Computed values

GeSiO4 (Cm) (Cm order with 25% unlike pairs) was studied in PBEsol+D3 (remark: doubtful: it includes the strain energy of another functional's geometry), where its energy measured from that of the Cm ordering with an unlike-pair fraction of 75% equals -0.202 meV/atom.